DFT results

Within r2SCAN, AlNiF6 (space group R-3) is found to have an avg. NN distance rNN of 1.818 Å and a ⟨dNN⟩ (Al site, 6-fold coordination) of 1.806 Å.
Within r2SCAN, Na₃Ba₂CaP₂As (space group No. 38) (on the lattice of Na3Ba2CaP2Sb) is found to have an avg. NN distance rNN of 3.087 Å and a ⟨dNN⟩ (As site, 9-fold coordination) of 3.139 Å.
Within PBEsol, AgCuBi (space group No. 107) (on the lattice of AgCuIn) is found to have an avg. NN distance rNN of 2.682 Å and a ⟨dNN⟩ (Bi site, 14-fold coordination) of 2.992 Å.
Within PBEsol, ordered YP₀.₂₅Sb₀.₇₅ (space group No. 65) (on the lattice of Sc4PSb3) is found to have an avg. NN distance rNN of 2.785 Å and a ⟨dNN⟩ (Y site, 6-fold coordination) of 2.836 Å.
Sr₂CuSi (space group No. 160) (on the lattice of Sr2CuGa) was studied in r2SCAN, where its avg. NN distance rNN equals 2.868 Å and its ⟨dNN⟩ (Si site, 3-fold coordination) equals 2.526 Å.
Within r2SCAN, Ti₂ZnGa₃ (space group No. 166) (on the lattice of Zr2ZnGa3) is found to have an avg. NN distance rNN of 2.750 Å and a ⟨dNN⟩ (Ti site, 16-fold coordination) of 3.098 Å.
Within r2SCAN, LaPdIrGe₂ (space group No. 119) (on the lattice of LaCoIrGe2) is found to have an avg. NN distance rNN of 2.615 Å and a ⟨dNN⟩ (Pd site, 4-fold coordination) of 2.474 Å.
Zr₂TiAu (space group No. 123) (on the lattice of Zr2TiCu) was studied in r2SCAN, where its avg. NN distance rNN equals 2.932 Å and its ⟨dNN⟩ (Au site, 12-fold coordination) equals 2.990 Å.
Within PBEsol, Y₂SbSe (space group No. 166) (on the lattice of Sc2SbSe) is found to have an avg. NN distance rNN of 2.770 Å and a ⟨dNN⟩ (Y site, 6-fold coordination) of 2.801 Å.
BaScGeF (space group No. 129) (+2% biaxial strain in the (110) plane, other dimensions held) was studied in r2SCAN, where its avg. NN distance rNN equals 2.725 Å, its minimum first-shell distance around F equals 2.716 Å and its longest center-to-vertex distance in the F coordination polyhedron equals 2.716 Å.
Within r2SCAN, Sn2Si3C3 (space group Pm) (+1% biaxial strain in the (100) plane, other dimensions held) is found to have an avg. NN distance rNN of 1.974 Å, a minimum first-shell distance around Sn of 2.356 Å and a longest center-to-vertex distance in the Sn coordination polyhedron of 3.409 Å.
MgPb₂Ge₂S₅ (space group No. 160) (on the lattice of MgPb2Sn2S5) was studied in PBEsol, where its avg. NN distance rNN equals 2.755 Å and its ⟨dNN⟩ (Ge site, 6-fold coordination) equals 2.783 Å.